Computed values

ωB97M-V//ωB97X-D3(BJ) gives the reactant-side complex (gas-phase protolysis, IrCl3 + HI → IrCl2I + HCl) (in the S = 1 spin state) (remark: not checked against measurements; strong spin-orbit coupling is left out) an enthalpy at 298 K with respect to the infinitely separated reactants of -79.6 kJ mol⁻¹.